DFT results

transition-state theory on r2SCAN+rVV10 (no better than guessing on published processes) run on bare W(110) versus hydroxylated monoclinic ZrO2(-111), with 4.5 bridging OH per nm², initial uptake of tetrakis(dimethylamido)hafnium after the inhibitor bis(dimethylamino)dimethylsilane (100 Pa; a layer with a one-molecule gap in each cell wherever it stays), precursor at 10 Pa (remark: this method missed its lab check on sticking probabilities; first steps on ideal surfaces, not a film's selectivity; this approach missed its lab check on selectivity; uptake on W(110) may be too high) finished: log10 of the uptake rate on W(110) over that on ZrO2 (150 °C) = 0.0, log10 of the uptake rate on W(110) over that on ZrO2 (250 °C) = 0.0